First-principles data

According to r2SCAN, with a whole hole, (BF3)3(OF2)2 (space group C2) (element: O, hole: whole) has a first inflection of the O K edge with a whole hole of 533.7 eV, a first peak of the O K edge with a whole hole of 534.2 eV, a cross-section at the first peak of the O K edge with a whole hole of 11.520 Mb and a tallest peak of the O K edge with a whole hole of 534.2 eV.
According to r2SCAN, with a whole hole, CoPtO$_3$ (space group R$\bar{3}$) (element: O, hole: whole) has a first inflection of the O K edge with a whole hole of 530.6 eV, a first peak of the O K edge with a whole hole of 531.0 eV, a cross-section at the first peak of the O K edge with a whole hole of 1.821 Mb and a tallest peak of the O K edge with a whole hole of 531.0 eV.